{"compound": "monoclinic ZrO2", "space_group": "P21/c", "system": "Li on Zr's site, charge -3", "method": "r²SCAN", "remark": "such values missed their lab check", "initial-state shift in O 1s core-electron binding energy (ΔCEBE) from its perfect-crystal value, for a single atom 3.6 Å from the defect center [eV]": -0.49, "initial-state shift in O 1s core-electron binding energy (ΔCEBE) from its perfect-crystal value, for a single atom 3.7 Å from the defect center [eV]": -0.43}
{"compound": "baddeleyite-type hafnium dioxide", "system": "vacant O site next to N at the O position (VO–NO), O site (3 × Hf, 2.04–2.14 Å) + O site (4 × Hf, 2.14–2.25 Å), q = +1", "method": "r²SCAN", "remark": "such values missed their lab check", "initial-state chemical shift of the oxygen 1s binding energy, referenced to the perfect lattice, for the atom with the higher value of 2 distinct kinds lying 3.0 Å from the centre of the defect [eV]": 0.33, "initial-state shift in O 1s core-electron binding energy (ΔCEBE) from its perfect-crystal value, for a single atom 3.3 Å from the defect center [eV]": 0.27, "initial-state shift in O 1s core-electron binding energy (ΔCEBE) from its perfect-crystal value, for a single atom 3.4 Å from the defect center [eV]": 0.35, "initial-state shift in O 1s core-electron binding energy (ΔCEBE) from its perfect-crystal value, for a single atom 3.9 Å from the defect center [eV]": 0.49, "initial-state shift in O 1s core-electron binding energy (ΔCEBE) from its perfect-crystal value, for a single atom 4.0 Å from the defect center [eV]": 0.35, "initial-state shift in O 1s core-electron binding energy (ΔCEBE) from its perfect-crystal value, for a single atom 5.0 Å from the defect center [eV]": 0.58}
{"compound": "α-quartz silicon dioxide", "space_group": "P3_221", "system": "O self-interstitial next to Hf at the Si position (O(i)–Hf(Si)), in the q = -2 charge state", "method": "r²SCAN", "remark": "such values missed their lab check", "initial-state shift in O 1s core-electron binding energy (ΔCEBE) from its perfect-crystal value, for a single atom 0.6 Å from the defect center [eV]": -3.49, "initial-state shift in O 1s core-electron binding energy (ΔCEBE) from its perfect-crystal value, for a single atom 1.9 Å from the defect center [eV]": -3.01, "initial-state O 1s core-level binding-energy shift relative to the perfect crystal (single atom 2.7 Å from the defect center, lower value of the 2 inequivalent sites at that distance) [eV]": -2.36, "initial-state chemical shift of the oxygen 1s binding energy, referenced to the perfect lattice, for the atom with the higher value of 2 distinct kinds lying 2.7 Å from the centre of the defect [eV]": -1.53, "initial-state O 1s core-level binding-energy shift relative to the perfect crystal (single atom 2.8 Å from the defect center, lower value of the 2 inequivalent sites at that distance) [eV]": -2.91, "initial-state chemical shift of the oxygen 1s binding energy, referenced to the perfect lattice, for the atom with the higher value of 2 distinct kinds lying 2.8 Å from the centre of the defect [eV]": -1.57}
{"compound": "bixbyite indium sesquioxide", "space_group": "Ia-3", "system": "N at the O position next to Ge at the In position (NO–GeIn), net charge 0, on the indium lattice site with 6 In–O bonds of 2.18 Å", "method": "r²SCAN", "remark": "such values missed their lab check", "initial-state chemical shift of the O 1s binding energy with respect to the defect-free host, averaged over 2 atoms located 2.2 Å from the center of the defect [eV]": 0.01, "initial-state shift in O 1s core-electron binding energy (ΔCEBE) from its perfect-crystal value, for a single atom 2.3 Å from the defect center [eV]": 0.17, "initial-state shift in O 1s core-electron binding energy (ΔCEBE) from its perfect-crystal value, for a single atom 2.4 Å from the defect center [eV]": 0.17, "initial-state shift in O 1s core-electron binding energy (ΔCEBE) from its perfect-crystal value, for a single atom 3.0 Å from the defect center [eV]": 0.20, "initial-state chemical shift of the O 1s binding energy with respect to the defect-free host, averaged over 2 atoms located 3.4 Å from the center of the defect [eV]": -0.14, "initial-state shift in O 1s core-electron binding energy (ΔCEBE) from its perfect-crystal value, for a single atom 3.5 Å from the defect center [eV]": -0.08}
{"compound": "zincite (zinc(II) oxide)", "system": "Mg at the Zn position next to F at the O position (MgZn–FO), in the q = +1 charge state", "method": "r²SCAN", "remark": "such values missed their lab check", "initial-state chemical shift of the O 1s binding energy with respect to the defect-free host, averaged over 3 atoms located 2.4 Å from the center of the defect [eV]": 0.16, "initial-state shift in O 1s core-electron binding energy (ΔCEBE) from its perfect-crystal value, for a single atom 3.0 Å from the defect center [eV]": 0.54, "initial-state chemical shift of the O 1s binding energy with respect to the defect-free host, averaged over 2 atoms located 3.4 Å from the center of the defect [eV]": 0.53, "initial-state chemical shift of the O 1s binding energy with respect to the defect-free host, averaged over 2 atoms located 3.9 Å from the center of the defect [eV]": 0.54}
{"compound": "hafnium zirconate", "space_group": "Pc", "system": "N at the O position (NO), polar orthorhombic phase, alternating Hf/Zr (001) layers, charge state +3, O site coordinated by 2 Zr (2.04–2.16 Å) and 1 Hf (2.13 Å)", "method": "r²SCAN", "remark": "such values missed their lab check", "initial-state shift in O 1s core-electron binding energy (ΔCEBE) from its perfect-crystal value, for a single atom 1.9 Å from the defect center [eV]": 2.77, "initial-state shift in O 1s core-electron binding energy (ΔCEBE) from its perfect-crystal value, for a single atom 2.0 Å from the defect center [eV]": 2.77, "initial-state O 1s core-level binding-energy shift relative to the perfect crystal, averaged over 2 atoms 2.7 Å from the defect center (3rd highest value among 3 site types at that distance) [eV]": 0.42, "initial-state O 1s core-level binding energy shift relative to the pristine crystal for an atom 2.7 Å from the defect center (2nd highest value among 3 inequivalent site types at that distance) [eV]": 0.49, "O 1s binding energy shift from the defect-free crystal in the initial-state approximation, for one atom 2.7 Å from the defect centre (highest value of 3 site types at this distance) [eV]": 0.82, "initial-state shift in O 1s core-electron binding energy (ΔCEBE) from its perfect-crystal value, for a single atom 3.0 Å from the defect center [eV]": 0.50}
{"compound": "beta-Ga2O3", "space_group": "C2/m", "system": "Se on O's site, charge 0, on the O site with 3 Ga at 1.84 to 1.94 Å", "method": "r²SCAN", "remark": "such values missed their lab check", "initial-state chemical shift of the O 1s binding energy with respect to the defect-free host, averaged over 2 atoms located 2.8 Å from the center of the defect [eV]": -0.17, "mean O 1s BE shift vs. defect-free bulk in the initial-state approximation (2 atoms 2.9 Å from the defect centre, lower-valued of 2 groups at this distance) [eV]": -0.19, "initial-state chemical shift of the oxygen 1s binding energy, referenced to the perfect lattice, for the atom with the higher value of 2 distinct kinds lying 2.9 Å from the centre of the defect [eV]": -0.02, "initial-state shift in O 1s core-electron binding energy (ΔCEBE) from its perfect-crystal value, for a single atom 3.1 Å from the defect center [eV]": 0.06, "mean O 1s BE shift vs. defect-free bulk in the initial-state approximation (2 atoms 3.2 Å from the defect centre, lower-valued of 2 groups at this distance) [eV]": -0.04, "mean O 1s BE shift vs. defect-free bulk in the initial-state approximation (2 atoms 3.2 Å from the defect centre, higher-valued of 2 groups at this distance) [eV]": 0.15}
{"compound": "α-aluminium oxide", "system": "O self-interstitial next to Ge at the Al position (O(i)–Ge(Al)), in the q = -3 charge state", "method": "r²SCAN", "remark": "such values missed their lab check", "initial-state shift in O 1s core-electron binding energy (ΔCEBE) from its perfect-crystal value, for a single atom 3.4 Å from the defect center [eV]": -1.82, "initial-state shift in O 1s core-electron binding energy (ΔCEBE) from its perfect-crystal value, for a single atom 3.5 Å from the defect center [eV]": -1.57, "initial-state shift in O 1s core-electron binding energy (ΔCEBE) from its perfect-crystal value, for a single atom 3.8 Å from the defect center [eV]": -1.39, "initial-state shift in O 1s core-electron binding energy (ΔCEBE) from its perfect-crystal value, for a single atom 3.9 Å from the defect center [eV]": -1.65, "initial-state chemical shift of the O 1s binding energy with respect to the defect-free host, averaged over 2 atoms located 4.6 Å from the center of the defect [eV]": -1.78}
{"compound": "cuprite dicopper oxide", "system": "Mg at the Cu position (MgCu), in the q = +1 charge state", "method": "r²SCAN", "remark": "such values missed their lab check", "initial-state chemical shift of the O 1s binding energy with respect to the defect-free host, averaged over 2 atoms located 1.7 Å from the center of the defect [eV]": 0.03, "initial-state chemical shift of the O 1s binding energy with respect to the defect-free host, averaged over 2 atoms located 2.5 Å from the center of the defect [eV]": 0.68}
{"compound": "indium gallium zinc oxide", "space_group": "P2/m", "system": "Li at the Zn position next to Al at the Zn position (LiZn–AlZn), row-ordered Ga/Zn, charge state 0", "method": "r²SCAN", "remark": "such values missed their lab check", "initial-state chemical shift of the O 1s binding energy with respect to the defect-free host, averaged over 2 atoms located 4.2 Å from the center of the defect [eV]": 0.22}